Computed values

crystal, space group, theory, result
monoclinic Al₃C₃Hf₂Nb₄, C2/c, r2SCAN, Hf-site Vzz 8.60 ×10²¹ V/m²; asymmetry parameter of the electric field gradient at Hf 0.25; magnitude of CQ(Hf) 701 MHz; highest pure quadrupole resonance frequency of hafnium 149 MHz
orthorhombic AgScSrTe₃, Cmcm, r2SCAN+rVV10, volume 28.8 Å3/atom
LaZn2Al, Cmcm, r2SCAN, C44 38.3 GPa; C55 52.7 GPa; C66 44.4 GPa
orthorhombic La₂Zn, Cmcm, r2SCAN, ⟨q_Bader⟩(La) 0.65 e; ⟨q_Bader⟩(Zn) -1.29 e
Y2Ir3PdGe4, P-4m2, r2SCAN, 4s-projected electron count per Ge site in the occupied bands 1.4; centre of gravity of the occupied Ge 4s states with respect to the Fermi energy -9.62 eV; 4p-projected electron count per Ge site in the occupied bands 2.8; centre of gravity of the occupied Ge 4p states with respect to the Fermi energy -4.07 eV
HgPdIr2O6, Cmmm, r2SCAN, mean Hg Bader volume 17.7 Å³; mean Pd Bader volume 15.9 Å³; mean Ir Bader volume 12.2 Å³; mean O Bader volume 10.1 Å³
monoclinic MoNpO₆Rb, C2/m, r2SCAN, magnetic moment on the molybdenum atom 0.18 μ_B
orthorhombic Ag₅BiY₆, Immm, r2SCAN, 6p-projected electron count per Bi site in the occupied bands 3.8; centre of gravity of the occupied Bi 6p states with respect to the Fermi energy -3.22 eV
CdCu₂ Laves phase, P6₃/mmc, r2SCAN, ⟨q_Bader⟩(Cu) -0.15 e; ⟨q_Bader⟩(Cd) 0.29 e
Ca2Sc2Sb2O, I4/mmm, r2SCAN, "resistivity × MFP, worst axis 82.7 ×10⁻¹⁶ Ω m²"
orthorhombic InSr₁₂Zn₅, Immm, r2SCAN, volume 38.4 Å3/atom
monoclinic AlCu₂Ni₄, P2₁/m, r2SCAN, mean Ni Bader volume 12.0 Å³; mean Cu Bader volume 11.8 Å³; mean Al Bader volume 5.4 Å³
triclinic C₁₈H₂₆N₂O₁₄S₂, P-1, r2SCAN+rVV10, N-site Vzz -2.85 ×10²¹ V/m²; asymmetry parameter of the electric field gradient at N 0.70; magnitude of CQ(N) 1.41 MHz; highest pure quadrupole resonance frequency of nitrogen 1.30 MHz; S-site Vzz 2.65 ×10²¹ V/m²; asymmetry parameter of the electric field gradient at S 0.52
La2Pt5Zn3, Ibam, r2SCAN, "plasma frequency ωp 2.86 eV; root-mean-square Fermi velocity 4.78 ×10⁵ m/s; λ × ρ0 31.7 ×10⁻¹⁶ Ω m²; ħω_p,min 2.23 eV; maximum plasma energy ħω_p 3.60 eV; ρλ along the most favorable axis 22.7 ×10⁻¹⁶ Ω m²"
Cs2PbMnBr6, P-3m1, r2SCAN + spin-orbit coupling, magnetic anisotropy constant K 0.016 MJ/m³; anisotropy energy E_ani 0.036 meV per magnetic atom
ScNi2Ga3, P6/mmm, r2SCAN, "resistivity × MFP, worst axis 13.1 ×10⁻¹⁶ Ω m²"